DFT results

a-In–Ga–Zn–O with cation ratio In:Ga:Zn = 1:3:2, O atom (neighbours Ga at 1.85 Å (which has 4 O), Zn at 1.90 Å (4 O), Ga at 2.09 Å (5 O); 3.48 Å from the defect) at an O vacancy (charge +2; the missing O was bonded to 3 Ga; nearest metals Ga at 1.7 Å, Ga at 1.9 Å, Zn at 3.1 Å, Zn at 3.3 Å and Ga at 3.4 Å) by r²SCAN (remark: such values missed their lab check; a learned potential made the glass; includes a lasting rearrangement of the glass) => quadrupole coupling C_Q of ¹⁷O 4.13 MHz, field-gradient asymmetry η 0.23
amorphous Al₂O₃ film surface with an areal OH density of 7.2/nm², reaction O-H* + MoCl5 → O-MoCl4* + HCl at a full inhibitor layer of CF3C2H4SH (bound by CF3C2H4SH + OH* → C3H4SF3* + H2O; 2.7 per nm²), 1.11 nm² surface unit cell by rev-vdW-DF2//r2SCAN+rVV10 (remark: not checked against measurements; one patch of a glass that a learned potential made; other bonds change too; the slab has a lower form) => reaction energy (from the separated reactants to the separated products) -0.36 eV